DFT results

B3LYP-D4/C-PCM with 12 explicit outer waters predicts that [Cr(C3H4N2)2(H2O)4]³⁺ in aqueous solution (octahedral, quartet, ligand bound by 2 ring N, protonated at ring N ×2; ligand, in any protonation state: pyrazole) has an avg. d(Cr–N_ring) of 2.042 Å, a mean Cr–O(aqua) distance of 1.990 Å, a number of solute–outer water hydrogen bonds with the solute as donor of 9 and a number of hydrogen bonds accepted from outer-sphere water molecules of 0.00.